DFT-PBEsol predicts that Li2PtO3 (lithium platinate) [No. 12] (+1.5% uniaxial strain along [100]) (remark: without LO-TO splitting) has a maximum zone-center phonon frequency (no LO-TO splitting) of 593 cm^-1.

DFT-r2SCAN predicts that HfAgGa [No. 187] (remark: without LO-TO splitting) has a maximum zone-center phonon frequency (no LO-TO splitting) of 220 cm^-1.

DFT-r2SCAN predicts that Cd3ZnO4 [No. 6] (+1.8% shear strain between [001] and [010]) (remark: without LO-TO splitting) has a maximum zone-center phonon frequency (no LO-TO splitting) of 511 cm^-1.

PET-MAD-S 1.6+D3(BJ) (machine-learned potential) predicts that Zn3SeTe2 [No. 119] (remark: without LO-TO splitting) has a maximum zone-center phonon frequency (no LO-TO splitting) of 208 cm^-1.

PET-OMat-S (machine-learned potential) gives antiperovskite Fe3PdN (remark: without LO-TO splitting) a maximum zone-center phonon frequency (no LO-TO splitting) of 567 cm^-1.

BEEF-vdW gives Sr2CaInN3 [No. 123] (remark: without LO-TO splitting) a maximum zone-center phonon frequency (no LO-TO splitting) of 607 cm^-1.

DFT-PBEsol predicts that Li2SrPbBi2 [No. 164] (remark: without LO-TO splitting) has a maximum zone-center phonon frequency (no LO-TO splitting) of 289 cm^-1.

rVV10 predicts that NbSnS2Se2 [No. 164] (remark: without LO-TO splitting) has a maximum zone-center phonon frequency (no LO-TO splitting) of 336 cm^-1.

DFT-PBEsol gives Ni6GeSi2 [P-6] (remark: without LO-TO splitting) a maximum zone-center phonon frequency (no LO-TO splitting) of 400 cm^-1.

vdW-DF-cx predicts that SrAu2ZnGa [No. 119] (remark: without LO-TO splitting) has a maximum zone-center phonon frequency (no LO-TO splitting) of 178 cm^-1.

DFT-HSE06 gives Ga2In2AlN5 [No. 166] (on the lattice of Sc2In2AlN5) (remark: without LO-TO splitting) a maximum zone-center phonon frequency (no LO-TO splitting) of 637 cm^-1.

MACE-MPA-0 (machine-learned potential) gives Nb2GaC (niobium gallium carbide) [No. 160] (remark: without LO-TO splitting) a maximum zone-center phonon frequency (no LO-TO splitting) of 472 cm^-1.

DFT-HSE06 gives PbTe2 [No. 140] (+4.5% shear strain between [110] and [001]) (remark: without LO-TO splitting) a maximum zone-center phonon frequency (no LO-TO splitting) of 187 cm^-1.

DFT-r2SCAN gives MgLu2SnO6 [No. 148] (remark: without LO-TO splitting) a maximum zone-center phonon frequency (no LO-TO splitting) of 668 cm^-1.

DFT-PBEsol predicts that CsScHgBr6 [No. 149] (at 1 GPa) (remark: without LO-TO splitting) has a maximum zone-center phonon frequency (no LO-TO splitting) of 252 cm^-1.

WC predicts that MgCu4Tl [No. 216] (remark: without LO-TO splitting) has a maximum zone-center phonon frequency (no LO-TO splitting) of 321 cm^-1.

DFT (LDA) gives MgAuP [No. 129] (remark: without LO-TO splitting) a maximum zone-center phonon frequency (no LO-TO splitting) of 352 cm^-1.

DFT-HSE06 gives Si2GeGa [No. 8] (remark: without LO-TO splitting) a maximum zone-center phonon frequency (no LO-TO splitting) of 432 cm^-1.

PBEsol+D3(BJ) predicts that SbBr3 (antimony tribromide) [No. 2] (at 4 GPa) (remark: without LO-TO splitting) has a maximum zone-center phonon frequency (no LO-TO splitting) of 227 cm^-1.

DFT-HSE06 predicts that LaYInAl [No. 216] (remark: without LO-TO splitting) has a maximum zone-center phonon frequency (no LO-TO splitting) of 212 cm^-1.

DFT-HSE06 gives MnTiF6 (manganese hexafluorotitanate) [No. 225] (-2% uniaxial strain along [111]) (remark: without LO-TO splitting) a maximum zone-center phonon frequency (no LO-TO splitting) of 665 cm^-1.

DFT-r2SCAN gives Ca2Co3Au [No. 166] (remark: without LO-TO splitting) a maximum zone-center phonon frequency (no LO-TO splitting) of 235 cm^-1.

DFT-PBEsol gives K2HgSnSe4 [No. 121] (+1.5% biaxial strain in the (001) plane) (remark: without LO-TO splitting) a maximum zone-center phonon frequency (no LO-TO splitting) of 231 cm^-1.

PET-OMat-S (machine-learned potential) gives In3Ga2AlP6 [No. 25] (remark: without LO-TO splitting) a maximum zone-center phonon frequency (no LO-TO splitting) of 420 cm^-1.